{"compound": "non-crystalline SiO2 with free OH at an areal density of 1.4 nm⁻²", "system": "etch step (*O)3SiF + HF(g) + H2O(g) → (*O)2SiF2 + *OH + H2O(g) (HF breaking the Si-O back bond, with H2O as the proton's relay), at the Si that starts bonded to F at 1.58, O at 1.62, O at 1.64 and O at 1.66 Å, whose 1.66 Å bond breaks, 1.45 nm² cell", "method": "HSE06-D3(BJ)//r2SCAN+rVV10 with a ωB97M-V cluster correction", "remark": "not checked against measurements; one patch of a glass that a learned potential made; one site of one small amorphous model; other bonds change too; the surface is metastable, as it has a lower form", "reaction energy (from the separated reactants to the separated products) [eV]": -1.89, "desorption energy of the gaseous product [eV]": 0.47}
{"compound": "reaction Mo((CH3)3CN)2Cl2* + Al(CH3)3* → Mo((CH3)3CN)2Cl* + Al(CH3)3Cl* on Mo(110)", "method": "rev-vdW-DF2", "remark": "this method puts whole depositions too far uphill; a pose with a barely broken bond is lower", "reaction energy (each species adsorbed separately) [eV]": 1.04}
{"compound": "scission of surface-bound Ru(PF3)5 into surface-bound Ru(PF3)4 and PF3 on Ru(0001) predosed with N to 3.8 atoms/nm²", "system": "1.59 nm² cell", "method": "RPBE//rev-vdW-DF2", "remark": "this method puts whole depositions too far uphill; an adsorbed state may be short-lived", "reaction energy (each species adsorbed separately) [eV]": -0.27}
{"compound": "the reaction OH* → H* + O* on W(110)", "method": "RPBE//rev-vdW-DF2", "remark": "not checked against measurements", "reaction energy (each species adsorbed separately) [eV]": -1.29}
{"compound": "reaction Al(hfac)(CH3)* → Al(hfac)* + CH3* on Rh(211)", "system": "hfac: hexafluoroacetylacetonate", "method": "RPBE//rev-vdW-DF2", "remark": "this method puts whole depositions too far uphill", "reaction energy (each species adsorbed separately) [eV]": -0.54}